Calculated properties

r2SCAN+rVV10 gives a surface O atom (bonded to 2 Hf, and to Al of the adsorbate; level with the adsorbate-free surface's top heavy atom) beside intact adsorbed AlMe2Cl on clean (-111)-oriented monoclinic HfO2 surface (surface concentration Γ = 0.76 nm⁻²) a d_min(O–Hf) of 2.06 Å, a maximum O–Hf bond length of 2.13 Å and a length of the O-Al bond to the adsorbed species of 1.76 Å.